Computed values

When a (100)-oriented surface of CoFeCaP2 (I-4m2, tetragonal) (7.6 Å thick film) is calculated with PBE (remark: doubtful), the work function Φ is 4.16 eV.

When a 2D sheet of Sb6SSe4Te4 is calculated with r2SCAN+D3(BJ)-ATM (remark: doubtful), the CBM depth below vacuum is 4.50 eV.

When a film with its surfaces parallel to the (11-20) planes of ordered Mg0.5Zn0.5O (roughly 8 Å in thickness, a {110} face of the cubic parent, outermost zinc substituted with mercury) is calculated with PBE+D3(BJ), the theoretical Eg^dir is 1.865 eV.

We ran r2SCAN on a (10-10)-oriented surface of W5HfN6 (P-31m, trigonal) (13.0 Å thick film) and found that its work function Φ is 4.18 eV.

We ran MACE-MPA-0+D3(BJ) (machine-learned potential) on CaSrLi8B4O12 (P2/m, monoclinic) and found that its speed of sound (shear waves, polycrystal) is 3.589 km/s and its Debye temperature from elastic constants is 549.6 K.

When SrZrNb2O8 (C2) is calculated with PBE, the a is 7.140 Å, the unit-cell edge length b is 11.19 Å, the cell length c is 5.119 Å, the density is 5.381 g/cc, the average nearest-neighbor distance is 1.958 Å and the average bond length from Sr to its 8 closest atoms is 2.499 Å.

When monoclinic Cr5Te8 (C2/m, monoclinic) is calculated with r2SCAN (remark: doubtful: it includes the strain energy of another functional's geometry), the E_f is -0.42 eV per atom.

When a (111)-oriented surface of gold (Au) (11.8 Å thick film) is calculated with EAM (force field), the γ_surf is 1.20 J/m^2. When Au (fcc, Fm-3m) is measured, the mean surface energy is 1.4 J/m².

We ran PBEsol on a (11-20) film of LuLa (about 11 Å thick) and found that its work function Φ is 2.92 eV.

We ran PBEsol on a (110)-oriented surface of B2 RuSc (9.0 Å thick film) and found that its work function Φ is 4.09 eV.

When ordered Hf0.5Zr0.5O2 (P2_1, monoclinic) is calculated with HSEsol, the theoretical largest spacing between adjacent energy levels near the Fermi level is 5.207 eV and the theoretical electronic gap between occupied and empty levels is 5.207 eV.

We ran PBE on Vac_Na[0] in BiNaF2Br2 (P4mm, tetragonal) (+2% biaxial strain in the (001) plane, 24-atom supercell) and found that its mean outward relaxation of the nearest neighbours around the defect is 0.115 Å and its maximum displacement of a host atom from its unrelaxed position is 0.117 Å.

We ran r2SCAN on H_i[0] in titanium monohydride (TiH) (Fm-3m, cubic) (54-atom supercell, H-rich conditions) and found that its defect formation enthalpy ΔHf is -0.39 eV.

When a (100)-oriented surface of Al4ZnNi (I422, tetragonal) (9.1 Å thick film) is calculated with PBEsol, the work function Φ is 4.20 eV.

We ran LDA on Mo_i[0] in MoTiS2Se2 (P3m1, trigonal) (supercell size: 24 atoms, reference: pure elements) (remark: doubtful: it includes the strain energy of another functional's geometry) and found that its defect formation enthalpy ΔHf is -1.32 eV.

We ran PBEsol on Ga_Si in α-cristobalite silica (P4_12_12, tetragonal) (1/8 substitution) (remark: doubtful) and found that its total spin magnetic moment of the cell is 0.999 μB.

We ran PBEsol+D3(BJ) on a (110)-oriented surface of chalcopyrite silver indium sulfide (6.2 Å thick film) and found that its CBM depth below vacuum is 4.41 eV.

When a neutral Se-on-S antisite (site 3 of 3) in MgZnSSe (P3m1) (48-atom cell) is calculated with HSE06@PBE, the theoretical largest spacing between adjacent energy levels near the Fermi level is 2.911 eV and the theoretical electronic gap between occupied and empty levels is 2.911 eV.

When a (10-10)-oriented surface of PbSn2S3 (P-3m1, trigonal) (7.2 Å thick film) is calculated with PBEsol, the theoretical electronic band gap is 0.49 eV.

We ran PBEsol on LiHf2Rh4In (R-3m) and found that its a is 4.438 Å and its cell length c is 21.80 Å.

When ordered In0.75Ga0.25Se (P3m1, trigonal) is calculated with PBE+D3(BJ), the cell volume per atom is 28.0 A^3/atom.

When P_O in magnesium oxide (MgO) (1/16 substitution) is calculated with PBEsol, the total spin magnetic moment of the cell is 0.999 μB and the maximum local spin moment is 0.292 μB.

When Cd_In (site 4 of 8) in ordered InSe0.875S0.125 (Pm, monoclinic) (with 6.25% cadmium) is calculated with r2SCAN+D3(BJ), the theoretical largest spacing between adjacent energy levels near the Fermi level is 0.647 eV and the theoretical electronic gap between occupied and empty levels is 0.000 eV.

We ran PBE on a (11-20)-oriented surface of AlGaO3 (R3c, rhombohedral) (4.9 Å thick film) and found that its IP is 6.78 eV.

When a sheet of MnSb2F12 (P-1) (1 layer) is calculated with r2SCAN+rVV10, the maximum local spin moment is 4.245 μB.

We ran optB88-vdW on a (10-10)-oriented surface of NiCo (R-3m, rhombohedral) (4.2 Å thick film) and found that its density of states N(E) averaged over approximately EF ± 0.2 eV is 1.461 states/eV per atom, its spin polarization near the Fermi level is -79.60 % and its maximum local spin moment is 1.864 μB.

We ran PBEsol on a neutral Al-on-Si antisite in SiAl7 (P4/mmm) (32-atom cell) and found that its mean outward relaxation of the nearest neighbours around the defect is 0.017 Å and its maximum displacement of a host atom from its unrelaxed position is 0.035 Å.

We ran r2SCAN on Vac_Zn[0] in double perovskite barium zinc tungstate (40 atoms/cell) and found that its total spin magnetic moment of the cell is 2.001 μB and its maximum local spin moment is 0.168 μB.

We ran PBE+D3(BJ) on Ga4TeSe2S (P3m1, trigonal) and found that its a is 3.820 Å and its cell length c is 15.88 Å.

When a (100)-oriented surface of tetragonal hafnium oxide (9.0 Å thick film) is calculated with LDA, the CBM depth below vacuum is 2.23 eV. Measurements on HfO2 (phase not stated) find an electron affinity of 2.5 eV.

When the (0001) surface of geikielite (MgTiO3) (R-3) (9.4 Å film) is calculated with PBE, the theoretical Eg^dir is 2.339 eV. Experimentally, bulk MgTiO3 (R-3) has a band gap of 3.7 eV (298 K).

When Nb substituting for Ti in TiNiSi2 (Pmmm) (1 in 8) is calculated with PET-OMAD-S (machine-learned potential), the substitution energy E_sub is 0.57 eV.